Simulation summary

heavily arsenic-doped GaN (P63mc, 6.25% of the nitrogen replaced, 2.7×10²¹ dopant atoms/cm³), periodic array of neutral dopants, at the undoped r2SCAN lattice, no spin-orbit coupling
functional: TASK on r2SCAN geometries
remark: not checked against measurements; the valence band edge is ill-defined
calculated ⟨E⟩ − E_VBM of the As p gap level: 0.53 eV
calculated lower bound of the As p defect band in the gap, referenced to the VB edge: -0.11 eV
calculated top of the arsenic p in-gap level with respect to the valence-band top: 1.23 eV
fractional occupation of the As p impurity level within the gap: 100 %
As-projected weight of the As p-derived gap state: 29 %